Calculated properties

hexagonal CaTh2Ni2 (P-6m2) by r2SCAN meta-GGA → density 7.25 g/cm³, energy above competing phases 158 meV/atom, cohesive energy 4.81 eV/atom, states at Fermi level 1.02 per eV per atom
trigonal LiTi2CO2 (P-3m1) by r2SCAN meta-GGA → shear modulus 117 GPa, Young's modulus 285 GPa
orthorhombic silica (Fdd2) by r2SCAN meta-GGA → theoretical band gap 6.4 eV; vs measured: SiO2 (phase not stated): band gap 9.0 eV (300 K)
ReFeB (Pnma) by r²SCAN, with independent particles → film's extinction coefficient k at 193 nm 2.25, film's refractive index n at 193 nm 1.89, thickness for an optical density of 3 at 193 nm 47 nm
rhombohedral ScTi6B4N5 (R3m) by anisotropic Eliashberg theory in r²SCAN → superconducting temperature by anisotropic Eliashberg theory in r2SCAN 3.3 K
hexagonal monocalcium aluminate (P63mc) by r2SCAN meta-GGA → shear modulus 24 GPa, Young's modulus 62 GPa
TaO2Br (P6/mmm) by r2SCAN meta-GGA → volume 27 Å³/atom
Sn3Ge4Si (P-43m) by r²SCAN+rVV10 → shear modulus 41 GPa, Young's modulus 101 GPa